{"compound": "YTi2Al4", "space_group": "I4/mmm", "system": "neutral Ti vacancy, 28-atom cell", "method": "r2SCAN+rVV10", "mean density of states in a window of roughly ±0.4 eV centred on E_F [states/eV per atom]": 0.830}
{"compound": "Y2MnPt3Al4", "space_group": "No. 115", "system": "neutral Mn antisite on the Pt site (MnPt) (4-fold site), 30-atom supercell", "method": "PBEsol", "remark": "doubtful: it relaxed to a cell whose proportions differ from the given one's by over 8%", "mean density of states in a window of roughly ±0.4 eV centred on E_F [states/eV per atom]": 0.676, "spin polarization around the Fermi energy [%]": -14.85, "net spin magnetization integrated over the cell [Bohr magnetons]": 9.593, "maximum local spin moment [Bohr magnetons]": 2.657}